| compound | symmetry | theory | formation enthalpy [eV atom⁻¹] |
|---|---|---|---|
| AgBGeO4 | I-4 | HSE06 | -1.68 |
| HfBaS₃ | Cmmm | PET-OMat-S (machine-learned potential) | -1.80 |
| Ga₂InLuN₄ | I4̄ | r2SCAN | -0.73 |
| ZnTi₆Te₂ | P6̄2m | HSE06 | -0.43 |